DFT results

Ir₃Nb, film with its surfaces parallel to the (111) planes, thickness of about 9 Å, with substitution of the outermost Ir by Rh by WC → electron work function 5.1 eV
Sn₂AsPCl₂ (Pm, No. 6), ultrathin sheet, 3 ML by r2SCAN+D3(BJ) (remark: doubtful) → electron work function 4.1 eV